ωB97X-D3(BJ) gives gaseous CaO⁻ (doublet, anion of: calcium monoxide) a Hirshfeld charge on the Ca atom of -0.13 e, a Hirshfeld charge on the O atom of -0.87 e, a Hirshfeld spin population on the Ca atom of 0.99 and a Hirshfeld spin population on the O atom of 0.01.
ωB97X-D3(BJ) predicts that gaseous CaI2⁺ (doublet, rearranged, cation of: calcium diiodide) has a Hirshfeld charge on the Ca atom of 1.00 e, a Hirshfeld charge on each I atom of 0.00 e, a Hirshfeld spin population on the Ca atom of 0.01 and a Hirshfeld spin population on each I atom of 0.49.